Simulation summary

Ca3Ti2Si4O14 (C2/c)
functional: r2SCAN+U
calculated smallest direct gap: 1.57 eV

K3Mn2I2Cl5 (I4/mmm)
functional: HSE06 hybrid DFT
calculated smallest direct gap: 4.94 eV
calculated fundamental gap including spin–orbit effects: 4.66 eV